Simulation summary

| crystal | space group | method | result |
|---|---|---|---|
| C7Nb6Ta | R-3m, No. 166 | DFT-PBE | ρ 8.658 g/cm3; average distance from each atom to its closest neighbor 2.238 angstrom; a-axis length 3.170 angstrom; c-axis lattice parameter 54.38 angstrom; average distance from the C site to its 6 nearest neighbors 2.242 angstrom |
| Sr3ZrRhO7 | I4mm | DFT-PBEsol | ρ 5.705 g/cm3; average distance from each atom to its closest neighbor 2.132 angstrom; a-axis length 4.020 angstrom; c-axis lattice parameter 20.49 angstrom; average distance from the Rh site to its 6 nearest neighbors 2.001 angstrom |